{"formula": "SrPdSi", "sg": "P213", "case": "(001) surface, 13.0 Å film", "xc": "r²SCAN", "density of states within about 0.2 eV of the Fermi level [states/eV per atom]": 0.473}